DFT results

Compound & Method & Remark & Activation energy relative to the separately adsorbed reactants [eV] \\
\hline
*RuHF₄ + *H → *RuF₄ + *H₂ on Ru(0001) & r2SCAN+rVV10//rev-vdW-DF2 & the same calculation in rev-vdW-DF2 missed its lab check; a much lower path may exist; DFT didn't follow the whole path & 1.23 \\
*CH₃NCH + *O → *CH₃NC + *OH on Mo(111) & RPBE//rev-vdW-DF2 & - & 0.55 \\